Mg5ZnO6 (space group P-3m1), at 5 GPa
functional: GGA-PBEsol
computed Eg^dir: 3.636 eV

ScLi2BS4 (space group I-4, no. 82)
functional: HSE
computed Eg^dir: 3.836 eV

Al3NP2 (space group Imm2), at 20 GPa
functional: HSE
computed Eg^dir: 0.521 eV

GeSi2 (space group Imma, no. 74), (001) in-plane biaxial strain of -1%
functional: HSEsol
computed Eg^dir: 1.485 eV

B2AsN (space group P-4m2), at 8 GPa
functional: GFN1-xTB (tight binding)
computed Eg^dir: 2.306 eV

Mg3Hf2TiIr3Ga3 (space group Imm2), +2.4% biaxial strain in the (001) plane
functional: HSE
computed Eg^dir: 1.657 eV

AgRbF2 (space group R-3m, no. 166)
functional: DD-r²SCANH+SOC
computed Eg^dir: 7.959 eV

Ba4PTe2I (space group I4/mmm, no. 139)
functional: PBE0+SOC
computed Eg^dir: 2.168 eV

AlLiO2 (space group I-42d, no. 122)
functional: HSE
computed Eg^dir: 7.148 eV

MgCaSe2 (space group P4/mmm, no. 123), (100) in-plane biaxial strain of -1%
functional: HSE
computed Eg^dir: 2.257 eV

RuTe2 (space group Pa-3, no. 205)
functional: HSEsol
computed Eg^dir: 0.983 eV

Ga3PAsSb (space group C2221)
functional: HSE
computed Eg^dir: 1.326 eV
hole effective mass mh* harmonically averaged over directions: 0.174 m0

Al3GaAs2Sb2 (space group P-4m2, no. 115)
functional: RS-DDH
computed Eg^dir: 1.436 eV

alpha-VBiPbO5, uniaxially strained by -1.5% along [001]
functional: M06-SX
computed Eg^dir: 4.494 eV

ScBaLiSb2 (space group I-4m2, no. 119)
functional: r²SCAN0
computed Eg^dir: 1.950 eV

B2NP (space group R3m, no. 160), (0001) in-plane biaxial strain of +1.5%
functional: HISS
computed Eg^dir: 2.974 eV
strain-induced change in total energy: 6.927 meV/atom
mean in-plane normal stress in the tension-positive convention: 8.429 GPa